Formula & Symmetry & Method & Hyperbolic bandwidth [eV] & Average interband ε₂ between 800 and 2500 nm \\
\hline
ScMg$_2$Cu$_9$ & R$\bar{3}$m, No. 166 & r²SCAN & 0.00 & 42 \\
ScZr2Ga & P4/mmm & r²SCAN & 0.00 & 45 \\
Ca$_2$Ir$_2$Zn$_3$Al & Cm, No. 8 & r²SCAN & 0.00 & 35 \\
Y$_6$Mg$_5$Zn & Cmmm, No. 65 & r²SCAN & 0.00 & 20 \\
PdCu3Zn4 & I4/mmm & r²SCAN & 0.00 & 40 \\
Y3Rh4Ga2 & C2/m & r²SCAN & 0.00 & 32 \\
Ga$_5$Al$_3$ & C2/m, No. 12 & r²SCAN & 0.00 & 84 \\
SrHf4S8 & C2/m & r2SCAN+rVV10 & 1.13 & 0.48 \\